DFT results

Compound  Case  Functional  Remark  Gibbs free energy of the reactant complex relative to the separated reactants at 25 °C [kJ mol⁻¹]  Relative free energy of the TS (Ge-F formation, Ge-Ge cleavage and 2 H transfers, separated reactants = 0, 25 °C) [kJ mol⁻¹]  Gibbs free energy change from the separated reactants to the product complex at 25 °C [kJ mol⁻¹]
Ge-Ge bond cleavage by aqueous HF in the Ge(GeH3)(SiH3)(OH)-GeH3 cluster model of SiGe  direct mechanism with no adduct intermediate, 3 additional explicit waters, etchant concentration 1 mol/L  PBE0-D3(BJ)/SMD//B3LYP-D4  this method missed its lab check  13.4  135.2  20.4